{"compound": "Zn2Ga6Sn", "space_group": "P4/mmm, #123", "method": "r²SCAN", "calculated band gap [eV]": 0.00}